amorphous SiO2 with 4.1 OH per nm², reaction [CHO2]* + MoCl5 → Cl* + [CHO2]MoCl4 at a full inhibitor layer of HCOOH (bound by HCOOH + OH* → CHO2* + H2O; 4.1 per nm²), less one molecule per cell,, 1.45 nm² cell by r²SCAN+rVV10 (remark: not checked against measurements; one patch of a glass that a learned potential made; the separated products may be too high; the slab has a lower form) -> reaction energy to the fully separated products, referenced to the separated reactants 0.21 eV
O vacancy whose neighbors include 2 N in place of 2 O, near the interface of a-Al$_2$O$_3$ on a-In$_3$GaZn$_2$O$_8$, d$_{int}$ = 0.4 Å (in a-In$_3$GaZn$_2$O$_8$, from interface #1) by TASK (remark: one site in one model; one charge is only metastable; the glass itself may hold the carrier; includes a wider rearrangement of the stack; a broken-symmetry spin state; the same calculation in HSE06 missed its lab check) -> thermodynamic charge-state transition energy (+3/+2) measured from the valence band top of amorphous In$_3$GaZn$_2$O$_8$ -0.21 eV